Calculated properties

cadmoselite (cadmium selenide), uniaxial [0001] strain of -1% | PBEsol | energy relative to the unstrained cell 0.567 meV/atom | uniaxial stress, positive in tension -0.585 GPa
Ba$_3$FeN$_3$ (P6$_3$/m), ε$_{biax}$ = -4.5% in the (0001) plane | MACE-MPA-0 (machine-learned potential) | energy relative to the unstrained cell 27.58 meV/atom | mean in-plane stress, positive in tension -4.844 GPa
GeSiO$_4$ (Cmmm), uniaxial [001] strain of +2.4% | PET-OMAD-S+D3(BJ) (machine-learned potential) | energy relative to the unstrained cell 7.237 meV/atom | uniaxial stress, positive in tension 11.23 GPa
layered LiTiO$_2$, uniaxial [1$\bar{1}$00] strain of +1.6% | LAK (remark: doubtful: it includes the strain energy of another functional's geometry) | energy relative to the unstrained cell -2.962 meV/atom